Simulation summary

| crystal | space group | method | result |
|---|---|---|---|
| Fe3CoPt6 | P2_1/m, #11 | r2SCAN meta-GGA | Drude plasma frequency 3.97 eV; root mean square (RMS) electron velocity on the Fermi surface 4.18 ×10⁵ m/s; resistivity–mean free path product (ρλ) 18.9 ×10⁻¹⁶ Ω m²; minimum plasma energy ħω_p 3.52 eV; maximum Drude plasma frequency 4.46 eV; resistivity scaling figure of merit ρλ for the best axis 14.1 ×10⁻¹⁶ Ω m² |
| Ta5Mo4Zn | P4/mmm, #123 | r2SCAN meta-GGA | 5d-projected local density of states at the Fermi level per eV per tantalum atom 0.48; 4d-projected local density of states at the Fermi level per eV per molybdenum atom 0.64; 3d-projected local density of states at the Fermi level per eV per zinc atom 0.022 |
| Ca6PbO8 | Fm-3m | r2SCAN meta-GGA | energy above the ground-state hull 25 meV atom⁻¹; crystal binding energy relative to isolated atoms 5.33 eV atom⁻¹; mass per unit volume 4.34 g/cm^3; ΔH_f (incl. SOC) -2.779 eV atom⁻¹ |
| Ni3Mn2Ti(PO4)6 | P1, #1 | r2SCAN+U | average Bader charge of Ni 1.48 e; average Bader charge of Mn 1.94 e; average Bader charge of Ti 2.46 e; average Bader charge of P 3.89 e; average Bader charge of O -1.42 e |
| MgH4S2I2 | Cmm2 | HSE06 hybrid DFT | calculated bandgap energy 4.75 eV |
| NaTlZnCl4 | P21/m | r2SCAN shifted to the HSE06 gap with spin–orbit coupling | n_b(589 nm) 1.83; real part of the refractive index at 589 nm with the electric field 8° off the a axis 1.85; index of refraction at 589 nm almost perpendicular to the ab-plane 1.91 |
| K3LaBi2S6 | C2/m | r2SCAN+rVV10 | calculated direct gap E_g^dir 2.66 eV; calculated energy gap including spin-orbit interaction 2.04 eV |
| CaReO4Cl·2H2O | Cmcm, #63 | r2SCAN meta-GGA | principal component of the electric field gradient at the chlorine site -3.27 ×10²¹ V/m²; asymmetry parameter η of the Cl EFG tensor 0.57; magnitude of the Cl quadrupole coupling constant 6.45 MHz; highest Cl NQR frequency 3.40 MHz |
| Fr2LiPuBr6 | Fm-3m | r2SCAN+rVV10 | calculated direct gap E_g^dir 1.08 eV; calculated energy gap including spin-orbit interaction 0.82 eV |
| Sm3Co3Ga | Cmcm, #63 | r2SCAN meta-GGA | number of electrons in occupied 5d states per Sm atom 2.3; normalized first moment of the occupied Sm 5d projected density of states about E_F -1.97 eV; number of electrons in occupied 3d states per Co atom 7.8; normalized first moment of the occupied Co 3d projected density of states about E_F -2.17 eV; number of electrons in occupied 4s states per Ga atom 1.2; normalized first moment of the occupied Ga 4s projected density of states about E_F -6.89 eV |
| Sr2PdAgAl4 | Amm2 | r2SCAN meta-GGA | interband contribution to ε_2 at 0.5 eV 53; interband contribution to ε_2 at 0.75 eV 48; interband contribution to ε_2 at 1 eV 24; interband contribution to ε_2 at 1.25 eV 16; interband contribution to ε_2 at 1.5 eV 15; interband contribution to ε_2 at 2 eV 9.9 |
| CaAl4 | I4/mmm, #139 | r2SCAN meta-GGA | 3d-projected local density of states at the Fermi level per eV per calcium atom 0.21; 3p-projected local density of states at the Fermi level per eV per aluminum atom 0.19 |
| PtAu6In | Amm2, #38 | r2SCAN meta-GGA | principal component of the electric field gradient at the indium site 4.13 ×10²¹ V/m²; asymmetry parameter η of the In EFG tensor 0.87; magnitude of the In quadrupole coupling constant 77.0 MHz; highest In NQR frequency 12.0 MHz |
| CsCeO(AsO4) | C2/c, #15 | HSE06 hybrid DFT | calculated bandgap energy 3.82 eV |
| V2Co9Zn | P4/mmm | r2SCAN meta-GGA | volume per atom 11.1 Å^3/atom |
| Ba4Al3TiO4(PO4)4F4 | P-1, #2 | r2SCAN meta-GGA | 5d-projected local density of states at the Fermi level per eV per barium atom 0.005; 3p-projected local density of states at the Fermi level per eV per aluminum atom 0.005; 3d-projected local density of states at the Fermi level per eV per titanium atom 0.12; 3p-projected local density of states at the Fermi level per eV per phosphorus atom 0.002; 2p-projected local density of states at the Fermi level per eV per oxygen atom 0.12; 2p-projected local density of states at the Fermi level per eV per fluorine atom 0.016 |